DFT results

Task: estimate the HSE06+BSE result for Zn3Ga3Si2TaO14 (P321).
Answer: index of refraction at 589 nm (excitons included) 2.023